With r²SCAN+rVV10//rev-vdW-DF2, we obtain for the reaction SiClOC(CH3)(CHC(CH3)(O))* → acac* + SiCl* on Ni/Si-terminated NiSi(010) (axes b < a < c) (acac: acetylacetonate) (remark: the same calculation in rev-vdW-DF2 missed its lab check) an activation barrier from the adsorbed reactant of 0.47 eV.
With DFT-r2SCAN, we obtain for Mg at the Σ5 (001) twist boundary in body-centred cubic Mo (most energetically favourable site, 1 impurity atom per 0.99 nm²) a shortest Mg-Mo distance from the solute of 2.73 Å, a Bader charge of the Mg solute of 1.56 e and a Voronoi volume of the Mg solute of 18.0 Å³.
With r²SCAN on r²SCAN+rVV10 geometries, we obtain for a Hf atom (bonded to 4 Br, and to 3 O of the surface) of intact adsorbed HfBr4 on OH-terminated amorphous Al₂O₃ (7.2 OH nm⁻²) (adsorbed at a surface density of 0.90 × 10¹⁴ per cm²) (remark: one small patch, and a learned potential made the glass; the surface is metastable, as it has a lower form; a bond of the surface opens) a Bader charge of Hf (ground state) of 2.42 e, a Bader charge of Hf (with the core hole, counting its charge) of 2.35 e and an adsorbate's gain of Bader electrons with the core hole (which overstates the charge transfer) of 0.31.
With DFT-r2SCAN, we obtain for wurtzite AlN with Mg on 4.17% of the cation sites and V on 2.08% of the cation sites (stress-free, one quasi-random Al45Mg2VN48 cell, uniform polarization reversal through the layered hexagonal structure) (remark: the same calculation in r2SCAN+rVV10 missed its lab check; real films switch at far lower fields) an intrinsic coercive field from the path's steepest slope (forward) of 28.9 MV/cm and an intrinsic coercive field from the path's steepest slope (backward) of 28.8 MV/cm.
With optB88-vdW//rev-vdW-DF2, we obtain for the *SiHOCH(CH₂N(CH₃)₂)(CH₃) → *dmap + *SiH step on nickel (111) (dmap: 1-dimethylamino-2-propoxide) (remark: the same calculation in rev-vdW-DF2 missed its lab check) an activation barrier from the adsorbed reactant of 0.91 eV.
With r²SCAN on r²SCAN+rVV10 geometries, we obtain for a surface Hf atom (bonded to 3 O and 4 F, and to O of the adsorbate; 2.1 Å below the adsorbate-free surface's top heavy atom) beside intact adsorbed hexafluoroacetylacetone (enol) on monoclinic HfO₂(1̄11) fluorinated to 18.3 F atoms/nm² (adsorbed at a surface density of 0.76 × 10¹⁴ per cm²) (remark: the surface is metastable, as it has a lower form; a bond of the surface opens) a Bader charge of Hf (ground state) of 2.74 e and a Bader charge of Hf (with the core hole, counting its charge) of 2.91 e.
Calculations on a C dangling bond (backed by three Si) (charge 0; spin moment 1 μB; 0.4 Å into the 4H-SiC from the interface; nearest its centre are C at 0.0 Å, Si at 1.8 Å and Si at 1.8 Å) in a stack of SiO2 on 4H-SiC(1-100) with PBEsol on HSE06 geometries (remark: atoms' shifts narrowly missed their lab check; one small model of the interface) yield an initial-state C 1s binding-energy shift caused by the defect (one atom 3.0 Å from the defect's centre, the lower in value of 2 sorts there) of -0.01 eV, an initial-state C 1s binding-energy shift caused by the defect (one atom 3.0 Å from the defect's centre, the higher in value of 2 sorts there) of 0.05 eV, an initial-state C 1s binding-energy shift caused by the defect (mean over 2 atoms 3.1 Å from the defect's centre) of 0.01 eV, an initial-state C 1s binding-energy shift caused by the defect (mean over 2 atoms 3.2 Å from the defect's centre) of 0.01 eV, an initial-state Si 2p binding-energy shift caused by the defect (mean over 3 atoms 3.4 Å from the defect's centre) of 0.01 eV and an initial-state Si 2p binding-energy shift caused by the defect (one atom 3.6 Å from the defect's centre) of 0.01 eV.
With DFT-HSE06, we obtain for the point defect Fe_Zn in ZnTe (remark: spin-orbit coupling matters here, and is left out; less sure for a partly filled d or f shell; this method missed its lab check) a transition level above valence band (0/-1) of 1.78 eV and a transition level below conduction band (0/-1) of 0.54 eV.
Calculations on an O atom (bonded to 1 In and 3 Ga; 3.05 Å from the defect) at an O vacancy holding one H (charge -1; as H on metal; the missing O was bonded to 2 Ga and 1 Zn; nearest metals Zn at 1.6 Å, Ga at 1.8 Å, Ga at 1.9 Å, Zn at 3.2 Å and In at 3.3 Å) in glassy InGaZnO₄ with DFT-r2SCAN (remark: not checked against measurements; a learned potential made the glass; it may ionize in a larger cell; metals trap two of the electrons, and in HSE06 such forms are almost never as stable as charge +1; without the cell's charged background, about 0.2 eV higher per unit of positive charge; with the core hole its sign may differ) yield an initial-state O 1s binding-energy shift (relative to its element's mean in the defect-free film) of 0.38 eV and an initial-state O 1s binding-energy shift (relative to the same atom without the defect) of 0.04 eV.
Calculations on the reaction Mo(N(CH3)2)3(NH2)* → Mo(N(CH3)2)3(NH)* + H* on Mo/N-terminated β-Mo2N(001) with RPBE//rev-vdW-DF2 yield an activation barrier from the adsorbed reactant of 0.94 eV.
With r²SCAN+rVV10, we obtain for the reaction HfCpCl3 → Hf(C5H5)Cl2* + Cl* (HfCpCl3 = trichloro(cyclopentadienyl)hafnium) at a full inhibitor layer of (dimethylamino)trimethylsilane (bound by SiMe3(NMe2) → SiC5H14N* + ½ H2; 1.9 per nm²) on bare Ru(0001) (1.57 nm² cell) (remark: not checked against measurements; from a constrained structure, not a true saddle; the inhibitors move aside, over an unknown barrier; the top may be a constrained point on the way into the layer) a transition-state energy (relative to the separated reactants) of -0.09 eV and a shift of the transition-state energy by the inhibitor (inhibited less uninhibited surface, each at its best site) of 2.79 eV.
With a collision-limit estimate on ωB97M(2)//PBE0-D3(BJ), we obtain for the gas-phase reaction Se(SiH3)2 → Se(SiH3) + SiH3 (remark: not checked against measurements) a log10 of an upper bound on the high-pressure rate constant in s⁻¹ (200 °C) of -17.9, a log10 of an upper bound on the high-pressure rate constant in s⁻¹ (300 °C) of -11.7 and a log10 of an upper bound on the high-pressure rate constant in s⁻¹ (400 °C) of -7.3.
Calculations on SiI₂OCH(CH₂N(CH₃)₂)(CH₃)* → dmap* + SiI₂* on Ni-terminated δ-Ni₂Si(100) (b < a < c) (dmap: 1-dimethylamino-2-propoxide) with optB88-vdW//rev-vdW-DF2 (remark: the same calculation in rev-vdW-DF2 missed its lab check; a lower path, on which other bonds change too, may exist) yield an activation barrier from the adsorbed reactant of 1.24 eV.
Calculations on the etch step (*Si)3SiH + HF(g) + HF(g) → (*Si)3SiF + HF(g) + H2(g) (HF replacing H, with a second HF as the proton's relay) on mono-H-terminated Si(111), one H per top-layer Si (simulation cell with a 1.15 nm² cross-section parallel to the surface) with rev-vdW-DF2//r²SCAN+rVV10 (remark: r2SCAN+rVV10 missed its lab check on barriers) yield an activation barrier (from the adsorbed state) of 1.17 eV, a transition-state energy (relative to the separated reactants) of 0.71 eV and a reverse barrier (from the adsorbed products) of 2.01 eV.
Calculations on Be-substituted InGaZnO₄ (R3m, 11.1% of the Zn sublattice, 1.4×10²¹ cm⁻³) (ordered uncharged dopants in a crystal with separate gallium and zinc layers, r2SCAN-optimized lattice of the undoped material, spin-orbit effects ignored) with TASK on r²SCAN geometries (remark: not checked against measurements) yield a calculated band gap of the undoped host of 2.672 eV and a calculated gap between the doped cell's filled and empty bands (at the sampled k-points) of 2.754 eV.
With HSE06-D3(BJ)//r²SCAN+rVV10, we obtain for the reaction PH3(g) → PH2* + H* (dissociative adsorption; PH2 goes to the Ga rest atom and H to the Ga adatom) at an adatom and the nearest rest atom (bare Ga and bare Ga) on clean GaN(0001)-2×2 with Ga adatoms (1.05 nm² cell) (remark: not checked against measurements) an adsorption energy before reaction (negative if bound) of -1.45 eV and a reaction energy (from the separated reactants to the product) of -1.83 eV.